DFT results

crystal; case; functional; remark; quadrupole coupling C_Q of ¹⁷O [MHz]; field-gradient asymmetry η
amorphous InGaZnO4; "O atom (bonded to 1 Ga and 3 Zn; 2.26 Å from the defect) at an O vacancy holding two H (charge +2; as one H on metal and a hydroxyl; the missing O was bonded to 3 In and 1 Zn; nearest metals In at 2.0 Å, In at 2.3 Å, In at 2.4 Å, Zn at 2.4 Å and Zn at 3.0 Å)"; r2SCAN meta-GGA; "such values missed their lab check; a learned potential made the glass"; -2.61; 0.40